the gas-phase reaction SbMe2(NEtMe) → SbMe2 + NEtMe by PBE0-D3(BJ) => Sb-N internuclear distance to the outgoing ligand in the undissociated reactant 2.038 Å, total Wiberg-Mayer bond order to the dissociating ligand 0.85, relaxed force constant of the breaking bond 243 N/m, total Bader charge of the departing ligand in the reactant complex -0.53 e, D_e (frozen fragment geometries) 230 kJ mol⁻¹
the gas-phase reaction SbMe2(NCO) → SbMe2 + NCO by PBE0-D3(BJ) => Sb-N internuclear distance to the outgoing ligand in the undissociated reactant 2.046 Å, total Wiberg-Mayer bond order to the dissociating ligand 0.71, relaxed force constant of the breaking bond 232 N/m, total Bader charge of the departing ligand in the reactant complex -0.67 e, D_e (frozen fragment geometries) 352 kJ mol⁻¹